{"compound": "Cs₂PbF₂Cl₂(100) surface", "space_group": "I4/mmm, tetragonal", "system": "7.3 Å film", "method": "N12-SX", "remark": "doubtful: it includes the strain energy of another functional's geometry", "surface energy γ [J/m2]": 0.21}
{"compound": "FeCu2Pt2Pd4", "space_group": "Imm2", "method": "SevenNet-0 (machine-learned potential)", "isotropic aggregate V_S [km/s]": 1.714, "Debye temperature (elastic) [K]": 237.2}
{"compound": "karelianite (V₂O₃)", "method": "r²SCAN", "density of states within about 0.4 eV of the Fermi energy [states/eV per atom]": 0.483, "degree of spin polarisation around E_F [%]": 99.30, "highest spin magnetic moment among all atomic sites [μ_B]": 1.903, "measured": "ordered moment 1.2 μB (for V)"}
{"compound": "AgCuIn2Se4", "space_group": "I-42m", "method": "SG4", "computed gap between the highest occupied and lowest unoccupied levels [eV]": 0.000}
{"compound": "Rh5Pt2", "space_group": "I4/mmm", "system": "(100) surface, 5.4 Å film", "method": "BLYP", "remark": "doubtful: it includes the strain energy of another functional's geometry", "surface energy γ [J/m2]": 1.52}
{"compound": "Ba2BiTaO6", "space_group": "R-3", "system": "Rh substituting for Ta, 1 in 4", "method": "GGA-PBEsol", "total spin magnetic moment of the cell [μ_B]": 2, "highest spin magnetic moment among all atomic sites [μ_B]": 0.927}
{"compound": "HfTiMnRh", "space_group": "P4mm", "method": "r²SCAN", "unit-cell parameter a [Å]": 3.102, "cell parameter along the c axis [Å]": 6.249}
{"compound": "Sn₄Sb₃Te", "space_group": "Cmmm, orthorhombic", "method": "GGA-PBEsol", "density of states within about 0.4 eV of the Fermi energy [states/eV per atom]": 0.476}
{"compound": "SrGaP", "space_group": "Pnma, orthorhombic", "system": "tellurium substituting for phosphorus (Te_P), 1 in 8", "method": "r²SCAN", "unit-cell parameter a [Å]": 7.386, "unit-cell parameter b [Å]": 4.729, "cell parameter along the c axis [Å]": 8.669, "mean distance between the dopant and its 2 nearest neighbours [Å]": 2.855, "change in average atomic volume [%]": 3.645}
{"compound": "pyrite-type PdN₂", "system": "vanadium substituting for palladium, 1 in 16", "method": "MS0", "remark": "doubtful: the moment doesn't fit the electron count, so bands are partly filled on this k-mesh", "total spin magnetic moment of the cell [μ_B]": 2.816, "highest spin magnetic moment among all atomic sites [μ_B]": 2.324}
{"compound": "CrPd₂Au₆(100) surface", "space_group": "C2/m, monoclinic", "system": "11.5 Å film", "method": "HSE", "remark": "not the ground state", "computed electronic band gap [eV]": 0.00}
{"compound": "Pb3O4", "space_group": "P42/mbc", "method": "GGA-PBEsol", "unit-cell parameter a [Å]": 8.837, "cell parameter along the c axis [Å]": 6.669, "measured": "a = 8.815, c = 6.563 Å (tetragonal)"}
{"compound": "ordered CuIn₀.₅Al₀.₅O₂", "space_group": "Pmma, orthorhombic", "system": "neutral missing aluminum atom (V_Al), 32-atom cell", "method": "GGA-PBEsol", "total spin magnetic moment of the cell [μ_B]": 3, "highest spin magnetic moment among all atomic sites [μ_B]": 0.277}
{"compound": "La₅Ag", "space_group": "P4/mmm, tetragonal", "system": "copper substituting for silver (Cu_Ag), 1 in 4", "method": "GGA-PBEsol", "density of states within about 0.4 eV of the Fermi energy [states/eV per atom]": 1.349}
{"compound": "TiIrGe", "space_group": "P63/mmc", "method": "r²SCAN", "density of states within about 0.4 eV of the Fermi energy [states/eV per atom]": 0.584}
{"compound": "LaCu₂P₂(100) surface", "space_group": "I4/mmm, tetragonal", "system": "3.9 Å film", "method": "DFT-LDA", "work function [eV]": 3.95}
{"compound": "Bi₂InO₄F(010) surface", "space_group": "C2/m, monoclinic", "system": "8.5 Å film", "method": "r2SCAN+D3(BJ)", "surface energy γ [J/m2]": 1.19}
{"compound": "Zn₃NiO₄", "space_group": "Cmmm, orthorhombic", "method": "HSE", "remark": "not the ground state", "isotropic shear modulus μ (Hill approximation) [GPa]": 81.58, "VRH-averaged elastic modulus E [GPa]": 214.6, "highest spin magnetic moment among all atomic sites [μ_B]": 1.737, "Voigt-Reuss-Hill Poisson ratio ν_VRH": 0.315, "longitudinal sound velocity v_l (polycrystalline) [km/s]": 6.626, "isotropic aggregate V_S [km/s]": 3.441}
{"compound": "Mg2La3In", "space_group": "P4/mmm", "system": "(110) surface, 8.3 Å film", "method": "GGA-PBEsol", "work function [eV]": 3.29}
{"compound": "SrPSe3", "space_group": "P21/c", "system": "(110) surface, 9.2 Å film", "method": "HSE", "remark": "doubtful: the gap is so narrow that the bands may be crossed or inverted", "computed electronic band gap [eV]": 0.04}
{"compound": "Cs2NaBiCl6", "space_group": "Fm-3m", "system": "neutral Cs vacancy, 30-atom cell, from the pure elements", "method": "SevenNet-l3i5 (machine-learned potential)", "formation energy [eV]": 3.70}
{"compound": "ScCrO3", "space_group": "Pnma", "system": "(001) surface, 5.0 Å film", "method": "r²SCAN", "remark": "not the ground state", "computed electronic band gap [eV]": 1.64}
{"compound": "ordered AlAs₀.₇₅Sb₀.₂₅", "space_group": "Cm, monoclinic", "system": "indium substituting for aluminum (In_Al) (site 3 of 6), 1 in 24", "method": "GGA-PBEsol", "substitution energy [eV]": 0.32}
{"compound": "Mg₆Sn₅Bi", "space_group": "C2/m, monoclinic", "system": "antimony substituting for tin (Sb_Sn) (site 3 of 3), 1 in 10", "method": "r²SCAN", "unit-cell parameter a [Å]": 9.610, "unit-cell parameter b [Å]": 14.90, "cell parameter along the c axis [Å]": 4.614, "mean distance between the dopant and its 12 nearest neighbours [Å]": 3.284, "change in average atomic volume [%]": 0.386}